Calculated properties

Task: estimate the DD-RSH-CAM result for a Bi-for-Ti substitution in tetragonal lead(II) titanate (remark: this method missed its lab check).
Answer: highest stable charge q 1 e and lowest stable charge state -1 e

Q: What does HSE06 give for Li on Zr's site in HfZrO4 (space group Cmmm)?
A: The highest stable charge q is 3 e and the lowest stable charge state is -3 e.

Task: estimate the r²SCAN+rVV10 with HSE06 band edges result for Mo on Al's site in Al2SbAs (space group P-4m2) (an ordered alloy).
Answer: highest stable charge q 1 e and lowest stable charge state 0.00 e

Task: estimate the DD-RSH-CAM result for a Ti-for-La substitution in rhombohedral lanthanum aluminium oxide (remark: this method missed its lab check).
Answer: highest stable charge q 1 e and lowest stable charge state -1 e

Task: estimate the HSE06 result for a Na-for-Al substitution in indium aluminum nitride InAl<sub>7</sub>N<sub>8</sub> (space group #8) (an ordered alloy, on the 2a site with 4 N neighbours at a mean 1.91 Å) (remark: a further charge may be stable).
Answer: highest stable charge q 1 e and lowest stable charge state -2 e